Crystal  Space group  Case  Theory  Remark  Result
cubic Cu  Fm-3m  suspended 0.85 nm diameter [111]-oriented nanowire, 31 atoms per unit cell  DFT (r2SCAN)  this method missed its lab check on elements' work functions  Φ 4.31 eV
atomic H adlayer on Rh(111)  -  slab cell with a surface area of 1.01 nm²  rev-vdW-DF2  -  work function at a coverage of 13.9 per nm² 5.43 eV; average net Bader charge on each adsorbate at 13.9 nm^-2 -0.14 e; work function at a coverage of 15.9 per nm² 5.40 eV; average net Bader charge on each adsorbate at 15.9 nm^-2 -0.13 e; work function at a coverage of 19.9 per nm² 5.23 eV; average net Bader charge on each adsorbate at 19.9 nm^-2 -0.10 e
clean (110) surface of molybdenum  -  inhibitor layer of butanoic acid (bound by nPrCOOH → C4H7O* + O* + ½ H2), 0.7 molecules per nm² in a 1.54 nm² surface cell  r2SCAN+rVV10  the first product reacted further  electron work function 4.41 eV
O adsorbed on clean Ru(0001), coverage 11.9 nm⁻²  -  0.76 nm² slab cell  r2SCAN+rVV10  this method missed its lab check on level shifts  WF 6.37 eV; work function change relative to the unmodified surface 1.29 eV
an adlayer of atomic Ti on Si-terminated C49-TiSi2(021) (axes a < c < b)  -  1.36 nm² cell  rev-vdW-DF2  lies above a mixture of thinner and denser layers in rev-vdW-DF2; the program warned about an electronic state  work function at a coverage of 11.1 per nm² 4.00 eV; average net Bader charge on each adsorbate at 11.1 nm^-2 0.59 e; work function at a coverage of 12.5 per nm² 3.86 eV; average net Bader charge on each adsorbate at 12.5 nm^-2 0.48 e; work function at a coverage of 14.7 per nm² 3.70 eV; average net Bader charge on each adsorbate at 14.7 nm^-2 0.43 e
tetragonal TaAs  I41md  suspended 1.01 nm diameter [100]-oriented nanowire, 16 atoms per unit cell, composition Ta8As8  DFT (r2SCAN)  this method missed its lab check on elements' work functions; partly reconstructed from the ideal cut  Φ 4.31 eV
atomic O adlayer on Ir(211)  -  slab cell with a surface area of 1.09 nm²  rev-vdW-DF2  -  work function at a coverage of 7.3 per nm² 6.81 eV; average net Bader charge on each adsorbate at 7.3 nm^-2 -0.69 e; work function at a coverage of 9.1 per nm² 6.91 eV; average net Bader charge on each adsorbate at 9.1 nm^-2 -0.69 e; work function at a coverage of 11.0 per nm² 6.22 eV; average net Bader charge on each adsorbate at 11.0 nm^-2 -0.72 e
adlayer of Me-amd on Al-terminated RuAl(100)  -  1.07 nm² cell, Me-amd: N,N'-dimethylacetamidinate  rev-vdW-DF2  a forced packing, past saturation  work function at a coverage of 4.7 per nm² 2.19 eV; average net Bader charge on each adsorbate at 4.7 nm^-2 -0.97 e; work function at a coverage of 5.6 per nm² 4.39 eV; average net Bader charge on each adsorbate at 5.6 nm^-2 -0.85 e